Simulation summary

DFT-PBE gives Zn2SSe in P3m1 a lowest q = 0 optical phonon frequency ν_opt (minus sign if imaginary) of 59.34 cm-1.
DFT-PBE predicts that Sr2PdO3 in Immm (+2.4% biaxial strain in the (001) plane) has a lowest q = 0 optical phonon frequency ν_opt (minus sign if imaginary) of -96.55 cm-1.
MACE-MPA-0+D3(BJ) (machine-learned potential) gives a two-dimensional structure of LiSbSe2 (in-plane strain: +2%, biaxial) a lowest q = 0 optical phonon frequency ν_opt (minus sign if imaginary) of -30.43 cm-1.
r²SCAN+rVV10 gives HgSO4 in F-43m a lowest q = 0 optical phonon frequency ν_opt (minus sign if imaginary) of -144.0 cm-1.
PET-MAD-S 1.6 (machine-learned potential) gives wurtzite InAs in P63mc (+0.75% shear strain between [1-100] and [11-20]) a lowest q = 0 optical phonon frequency ν_opt (minus sign if imaginary) of 48.57 cm-1.
MACE-MPA-0 (machine-learned potential) gives half-Heusler LiMgBi a lowest q = 0 optical phonon frequency ν_opt (minus sign if imaginary) of 187.5 cm-1.
DFT-PBE gives hcp Cu in P63/mmc a lowest q = 0 optical phonon frequency ν_opt (minus sign if imaginary) of 103.0 cm-1.
DFT-PBEsol predicts that AlCu in P63/mmc has a lowest q = 0 optical phonon frequency ν_opt (minus sign if imaginary) of 158.4 cm-1.
PET-OMat-S (machine-learned potential) predicts that SiGe in P-6m2 (-2% uniaxial strain along [11-20]) has a lowest q = 0 optical phonon frequency ν_opt (minus sign if imaginary) of 72.19 cm-1.
SevenNet-l3i5 (machine-learned potential) gives BaSrZr2O6 in Pmm2 a lowest q = 0 optical phonon frequency ν_opt (minus sign if imaginary) of 51.99 cm-1.
DFT-r2SCAN predicts that AuMnSn in F-43m has a lowest q = 0 optical phonon frequency ν_opt (minus sign if imaginary) of 145.7 cm-1.
DFT-PBE gives AlInAsSb in Pmm2 a lowest q = 0 optical phonon frequency ν_opt (minus sign if imaginary) of 57.71 cm-1.
r²SCAN+D3(BJ) gives HfSnS2Se2 in P3m1 (-2.25% strain along [11-20], no Poisson relaxation) a lowest q = 0 optical phonon frequency ν_opt (minus sign if imaginary) of 19.52 cm-1.
rigid-ion Morse (force field) gives ZnSiO3 in C2/m (uniaxial strain ε = +1% along [010]) (remark: doubtful: it relaxed to a cell whose proportions differ from the given one's by over 8%) a lowest q = 0 optical phonon frequency ν_opt (minus sign if imaginary) of 103.8 cm-1.
PET-OMAD-S (machine-learned potential) gives In2GaN2Sb in P3m1 a lowest q = 0 optical phonon frequency ν_opt (minus sign if imaginary) of 28.68 cm-1.
DFT-PBEsol gives CsCl-type RuAl (+1.6% strain along [001], no Poisson relaxation) a lowest q = 0 optical phonon frequency ν_opt (minus sign if imaginary) of 311.8 cm-1.
MACE-MPA-0 (machine-learned potential) predicts that ScYAl2O6 in Imm2 has a lowest q = 0 optical phonon frequency ν_opt (minus sign if imaginary) of -75.81 cm-1.
DFT-PBEsol predicts that Bi2O2Se in I4/mmm (+1.5% uniaxial strain along [001]) has a lowest q = 0 optical phonon frequency ν_opt (minus sign if imaginary) of 56.59 cm-1.
PET-OMat-S (machine-learned potential) predicts that Ga4PAs3 in Amm2 has a lowest q = 0 optical phonon frequency ν_opt (minus sign if imaginary) of 57.34 cm-1.
WC gives a two-dimensional structure of GaTe (in-plane strain: +6%, biaxial) a lowest q = 0 optical phonon frequency ν_opt (minus sign if imaginary) of 42.52 cm-1.
PET-MAD-S 1.6 (machine-learned potential) predicts that Y2ScAlN4 in P2/m has a lowest q = 0 optical phonon frequency ν_opt (minus sign if imaginary) of -72.92 cm-1.
DFT-PBEsol predicts that WC-type CrC in P-6m2 (-1% biaxial strain in the (0001) plane) has a lowest q = 0 optical phonon frequency ν_opt (minus sign if imaginary) of 591.4 cm-1.
r²SCAN+D4 predicts that InGaN2 in P-4m2 has a lowest q = 0 optical phonon frequency ν_opt (minus sign if imaginary) of 151.2 cm-1.
PET-MAD-S 1.6 (machine-learned potential) gives a two-dimensional structure of SnSSe (in-plane strain: -1.6%, biaxial) a lowest q = 0 optical phonon frequency ν_opt (minus sign if imaginary) of 135.4 cm-1.